Simulation summary

[RPBE] 52.2°-misoriented bicrystal of CsCl-type IrAl with Al replaced by Ir at the asymmetric Σ75 (3 4̄ 0)/(2 1̄1 10) interface, 2.98 antisite defects per nm², lowest-energy structure found (remark: not checked against measurements): average segregation energy per antisite atom relative to a substitutional site in bulk IrAl (negative if bound) = -1.68 eV